Calculated properties

compound, symmetry, method, result
CsSiTe3, Cc, r2SCAN+rVV10, Cs 5p PDOS per atom integrated over occupied states 6.0; centre of gravity of the occupied Cs 5p states with respect to the top of the valence band -8.46 eV; Si 3p PDOS per atom integrated over occupied states 2.5; Te 5s PDOS per atom integrated over occupied states 1.8; centre of gravity of the occupied Te 5s states with respect to the top of the valence band -10.53 eV; Te 5p PDOS per atom integrated over occupied states 4.4
EuGdCuS3, Cmcm, r²SCAN, Eu 5d PDOS per atom integrated over occupied states 1.4; Eu 4f PDOS per atom integrated over occupied states 6.9; centre of gravity of the occupied Eu 4f states with respect to the top of the valence band -0.06 eV; Gd 5d PDOS per atom integrated over occupied states 1.9; Gd 4f PDOS per atom integrated over occupied states 7.1; centre of gravity of the occupied Gd 4f states with respect to the top of the valence band -5.80 eV
Mg2Ni2Ge3, C2/m, r²SCAN, Ni 3d PDOS per atom integrated over occupied states 9.0; band center ε_3d − E_F of occupied Ni states -2.51 eV; Ge 4s PDOS per atom integrated over occupied states 1.5; band center ε_4s − E_F of occupied Ge states -9.24 eV; Ge 4p PDOS per atom integrated over occupied states 3.2; band center ε_4p − E_F of occupied Ge states -4.23 eV
CoMnRuO6, P42nm, r2SCAN+U, O 2p PDOS per atom integrated over occupied states 4.9; band center ε_2p − E_F of occupied O states -4.27 eV
Pd2Pt7CuSb2, Cmmm, r²SCAN, Sb 5s PDOS per atom integrated over occupied states 1.6; band center ε_5s − E_F of occupied Sb states -10.04 eV; Sb 5p PDOS per atom integrated over occupied states 3.1; band center ε_5p − E_F of occupied Sb states -5.08 eV
Y3CuGe2, Pnma, r²SCAN, Ge 4p PDOS per atom integrated over occupied states 3.4; band center ε_4p − E_F of occupied Ge states -2.24 eV
Ti5Co4Ir, P4/mmm, r²SCAN, Ti 3d PDOS per atom integrated over occupied states 2.9; band center ε_3d − E_F of occupied Ti states -2.48 eV; Co 3d PDOS per atom integrated over occupied states 7.8; band center ε_3d − E_F of occupied Co states -2.71 eV; Ir 5d PDOS per atom integrated over occupied states 8.0; band center ε_5d − E_F of occupied Ir states -4.02 eV
Y5Ru2Rh, I4/mcm, r²SCAN, Y 4d PDOS per atom integrated over occupied states 1.9; band center ε_4d − E_F of occupied Y states -1.89 eV; Ru 4d PDOS per atom integrated over occupied states 7.6; band center ε_4d − E_F of occupied Ru states -2.03 eV; Rh 4d PDOS per atom integrated over occupied states 8.5; band center ε_4d − E_F of occupied Rh states -2.19 eV
Ni5Zn2Ge, I4/mmm, r²SCAN, Ni 3d PDOS per atom integrated over occupied states 9.0; band center ε_3d − E_F of occupied Ni states -1.90 eV; Zn 3d PDOS per atom integrated over occupied states 10; band center ε_3d − E_F of occupied Zn states -7.57 eV; Ge 4s PDOS per atom integrated over occupied states 1.5; band center ε_4s − E_F of occupied Ge states -9.99 eV
La4PdGe3, Pmm2, r²SCAN, Ge 4s PDOS per atom integrated over occupied states 1.4; band center ε_4s − E_F of occupied Ge states -8.19 eV; Ge 4p PDOS per atom integrated over occupied states 2.8; band center ε_4p − E_F of occupied Ge states -2.16 eV
Mn4FeGe3, P-31m, r²SCAN, Mn 3d PDOS per atom integrated over occupied states 5.8; band center ε_3d − E_F of occupied Mn states -2.79 eV; Fe 3d PDOS per atom integrated over occupied states 6.9; band center ε_3d − E_F of occupied Fe states -2.52 eV; Ge 4s PDOS per atom integrated over occupied states 1.5; band center ε_4s − E_F of occupied Ge states -9.80 eV
YPt2In3, P6/mmm, r²SCAN, In 5p PDOS per atom integrated over occupied states 2.3; band center ε_5p − E_F of occupied In states -3.78 eV
HfTi2Nb, P4/mmm, r²SCAN, Hf 5d PDOS per atom integrated over occupied states 3.1; band center ε_5d − E_F of occupied Hf states -1.39 eV; Ti 3d PDOS per atom integrated over occupied states 2.9; band center ε_3d − E_F of occupied Ti states -1.14 eV; Nb 4d PDOS per atom integrated over occupied states 4.5; band center ε_4d − E_F of occupied Nb states -1.52 eV
Pr10C4Br15, P-1, r2SCAN+rVV10, Pr 5d PDOS per atom integrated over occupied states 1.9; band center ε_5d − E_F of occupied Pr states -3.80 eV; C 2p PDOS per atom integrated over occupied states 3.1; band center ε_2p − E_F of occupied C states -4.36 eV; Br 4p PDOS per atom integrated over occupied states 5.3; band center ε_4p − E_F of occupied Br states -5.16 eV
Y2MgIr3Ge4, P-4m2, r²SCAN, Y 4d PDOS per atom integrated over occupied states 2.1; band center ε_4d − E_F of occupied Y states -2.58 eV; Ir 5d PDOS per atom integrated over occupied states 8.2; band center ε_5d − E_F of occupied Ir states -3.00 eV; Ge 4s PDOS per atom integrated over occupied states 1.4; band center ε_4s − E_F of occupied Ge states -9.46 eV
La4ZnSe2S, P2/m, r2SCAN+rVV10, La 5d PDOS per atom integrated over occupied states 2.2; band center ε_5d − E_F of occupied La states -2.39 eV; La 4f PDOS per atom integrated over occupied states 0.2; band center ε_4f − E_F of occupied La states -2.26 eV; Zn 3d PDOS per atom integrated over occupied states 9.9; band center ε_3d − E_F of occupied Zn states -7.17 eV
Ca5Zn, P4/mmm, r²SCAN, Zn 3d PDOS per atom integrated over occupied states 10; band center ε_3d − E_F of occupied Zn states -7.12 eV
CaRh3Ge7, R-3c, r²SCAN, Rh 4d PDOS per atom integrated over occupied states 8.4; band center ε_4d − E_F of occupied Rh states -2.91 eV; Ge 4s PDOS per atom integrated over occupied states 1.5; band center ε_4s − E_F of occupied Ge states -8.41 eV; Ge 4p PDOS per atom integrated over occupied states 2.6; band center ε_4p − E_F of occupied Ge states -3.78 eV
U2Co2Al, P4/mbm, r²SCAN, Al 3p PDOS per atom integrated over occupied states 1.8; band center ε_3p − E_F of occupied Al states -2.49 eV
Ca6Au5Sb, Immm, r²SCAN, Au 5d PDOS per atom integrated over occupied states 9.9; band center ε_5d − E_F of occupied Au states -4.62 eV; Sb 5s PDOS per atom integrated over occupied states 1.8; band center ε_5s − E_F of occupied Sb states -9.45 eV; Sb 5p PDOS per atom integrated over occupied states 4.8; band center ε_5p − E_F of occupied Sb states -2.37 eV
Pd13Bi3, Amm2, r²SCAN, Pd 4d PDOS per atom integrated over occupied states 9.4; band center ε_4d − E_F of occupied Pd states -2.55 eV; Bi 6s PDOS per atom integrated over occupied states 1.7; band center ε_6s − E_F of occupied Bi states -11.37 eV; Bi 6p PDOS per atom integrated over occupied states 2.9; band center ε_6p − E_F of occupied Bi states -4.49 eV
EuP5O14, P21/c, r²SCAN, O 2p PDOS per atom integrated over occupied states 4.9; centre of gravity of the occupied O 2p states with respect to the top of the valence band -3.08 eV
TaIrCuGa, F-43m, r²SCAN, Ga 4s PDOS per atom integrated over occupied states 1.1; centre of gravity of the occupied Ga 4s states with respect to the top of the valence band -7.89 eV; Ga 4p PDOS per atom integrated over occupied states 2.6; centre of gravity of the occupied Ga 4p states with respect to the top of the valence band -4.07 eV
RhSbTe, P21/c, r²SCAN, Te 5s PDOS per atom integrated over occupied states 1.8; band center ε_5s − E_F of occupied Te states -12.11 eV; Te 5p PDOS per atom integrated over occupied states 4.1; band center ε_5p − E_F of occupied Te states -3.84 eV